First-principles data

- methylated a-SiO2 (SiOCH model) with 2.8 Si-CH3 and 1.4 OH per nm², reaction O-H* + Si(OH)(OtBu)3 → O-Si(OtBu)3* + H2O (Si(OH)(OtBu)3 = tris(tert-butoxy)(hydroxy)silane), 1.45 nm² cell, gas at 10 Pa: transition-state theory on ωB97M-V//r2SCAN+rVV10 (remark: r2SCAN+rVV10 missed its lab check on sticking probabilities; one patch of a glass that a learned potential made; the slab may have a lower form; with estimated vibrations) lg(r_net / s⁻¹) per site, competing pathways excluded, T = 150 °C -10.6, lg(r_net / s⁻¹) per site, competing pathways excluded, T = 250 °C -9.4, lg(r_net / s⁻¹) per site, competing pathways excluded, T = 350 °C -8.6, lg(r_net / s⁻¹) per site, competing pathways excluded, T = 450 °C -7.9